Computed values

Within r2SCAN, CrGe₂ (space group P6₂22, hexagonal) is found to have a Debye average elastic wave velocity (v_m) of 3.13 km/s, a max. P-wave velocity V_P over all directions of 4.83 km/s, a minimum acoustic velocity v_min over all propagation directions of 2.71 km/s, a Z_ac (polycrystalline) of 31.9 MRayl and a Cahill minimum thermal conductivity κ_min at 300 K of 0.84 W m-1 K-1.
Within r2SCAN, BiO₉Ta₃ (space group Pnma, orthorhombic) is found to have a stabilization energy due to electron self-trapping of 0.02 eV, a separation between the self-trapped electron level and the bottom of the conduction band of 0.69 eV and a depth of the self-trapped electron level on Ta of 0.69 eV.